First-principles data

Crystal	Space group	System	Theory	Result
CaAg2SnS4	I-42m	(100) surface, 6.1 Å film	HSE06	conduction band minimum below the vacuum level 3.56 eV
cubic AlPd	No. 198	substitutional Mg on the Pd site, 1 out of 16	r2SCAN+SOC	density of states within about 0.4 eV of the Fermi energy 0.173 states/eV per atom